Within transition-state theory on optB88-vdW//r2SCAN+rVV10, the reaction Ru(tmm)(CO)3 → Ru(tmm)(CO)2* + CO (Ru(tmm)(CO)3 = tricarbonyl(trimethylenemethane)ruthenium) at a full inhibitor layer of bis(dimethylamino)dimethylsilane (bound by SiMe2(NMe2)2 + H* → SiC4H12N* + C2H7N; 0.7 per nm²) on amorphous SiO2 with a methylated surface, used as a model of SiOCH, having 2.8 Si-CH3 and 1.4 OH per square nanometer (1.45 nm² cell, gas at 10 Pa) (remark: not checked against measurements; from a constrained structure, not a true saddle; one patch of a glass that a learned potential made; the constraint may raise the top; the slab may have a lower form; with estimated vibrations) is found to have a log10 of the rate constant of the reaction from the adsorbed state in s⁻¹ (250 °C) of -11.9. Within transition-state theory on optB88-vdW//r2SCAN+rVV10, the reaction [C4H11N]* + MoCl5 → [C4H11N]·MoCl5 at a full inhibitor layer of butylamine (bound by BuNH2 → C4H11N*; 1.7 per nm²) on a-Si3N4 with an areal density of 4.3 per nm² for NH2 and 4.3 per nm² for NH (1.16 nm² cell, gas at 10 Pa) (remark: not checked against measurements; an unconfirmed saddle; its edge-sharing tetrahedra may be unusually reactive; one patch of a glass that a learned potential made; the slab has a lower form; with estimated vibrations) is found to have a log10 of the rate constant of the reaction from the adsorbed state in s⁻¹ (400 °C) of 3.7.